Computed values

Within rSCAN, monoclinic CaNbVO6 in Cm, monoclinic (remark: doubtful: it includes the strain energy of another functional's geometry) is found to have a formation energy referenced to the C2/m phases of CaV2O6 and CaNb2O6 of 15.57 meV atom⁻¹.